formula; symmetry; system; theory; remark; result
gas-phase reaction Sc(iPr)3 → ScH(iPr)2 + propene; -; -; transition-state theory on ωB97M(2)//PBE0-D3(BJ); "not checked against measurements; the saddle lies below the separated products"; "log10(k∞/s⁻¹) at 200 °C 4.7; log10(k∞/s⁻¹) at 300 °C 6.1; log10(k∞/s⁻¹) at 400 °C 7.1"
gas-phase dissociative ionization e⁻ + CH2=C=O → CH2C⁺ + O + 2 e⁻; -; parent molecule: ketene; r2SCAN-D4//ωB97X-D3(BJ); -; thermodynamic threshold (T = 0 K) 18.72 eV
bcc W asymmetric Σ27 35.4° (1 -4 1)/(-11 -4 5) grain boundary with interstitial C; -; site ranked 2 of 77 by stability with a machine-learned interatomic potential (1 = most stable), 0.78 solute atoms/nm²; DFT-PBEsol; not checked against measurements; solute segregation energy with respect to the most stable solute site in bulk W (negative for attraction) -2.45 eV
Ta(NH)Br3 adsorbate on an ε-TaN(10-11) slab with N termination; -; -; RPBE//rev-vdW-DF2; "the same calculation in rev-vdW-DF2 missed its lab check; some starts fell apart, so it may be short-lived"; formation energy (reference phases: Ta(s), HBr(g), NH3(g), H2(g)) -5.40 eV
RhP3 (rhodium triphosphide); Im-3; -; rev-vdW-DF2; not checked against measurements; enthalpy of formation at 298 K from solid Rh and black phosphorus (harmonic approximation) -0.599 eV per atom
interstitially incorporated In in amorphous Al3O3N; -; in the +2 charge state, mean over the most stable site of each cell; DFT-r2SCAN; "this method missed its lab check; a learned potential made the glass"; nearest-neighbor distance of In 2.15 Å
electron-impact dissociative attachment of GeO2 gas forming GeO and O⁻; -; -; CCSD(T)//ωB97X-D3(BJ); not checked against measurements; thermodynamic threshold (T = 0 K) 1.58 eV
bare Ru(0001); -; "S atom (in C4H4S; bonded to C, and to 2 Ru of the surface) of reacted thiophene (rearranged), coverage 0.99 per nm²"; RPBE ΔSCF on r2SCAN+rVV10 geometries; "not checked against measurements; other products may be lower"; core-level S 2p3/2 binding-energy shift (relative to S bonded to 2 C in gaseous thiophene, after adding the adsorbate-free surface's work function) -2.49 eV